| Formula | Space group | Method | Calculated bandgap [eV] |
|---|---|---|---|
| K2SeTe | Pnma, #62 | HSE06+D3 | 2.23 |
| B2S4W | P3, #143 | r2SCAN+rVV10 | 1.64 |
| Be2HgTe4Zn | P-4m2, #115 | DD-r2SCANH with spin-orbit coupling | 1.59 |
| Te8Tl4Zr3 | P4132, #213 | hybrid DFT (HSE06) | 1.28 |
| silver metavanadate | R3c, #161 | DD-r2SCANH with spin-orbit coupling | 2.72 |
| CaGe3Se4 | Pm, #6 | B3LYP | 1.85 |
| Mg2O6SbTl | R3, #146 | evGW0 | 3.92 |
| Gd2Si2O7 | P21/c | hybrid DFT (HSE06) | 6.43 |
| NO5Ta2Y | Pc, #7 | HSEsol | 4.16 |
| Pb2HfTiO6 | P21/c | DFT (r2SCAN) | 2.60 |
| Mo2AsTe4 | R-3m | hybrid DFT (HSE06) | 0.91 |
| Mg2Si5As8 | P-42m | DFT (r2SCAN) | 0.68 |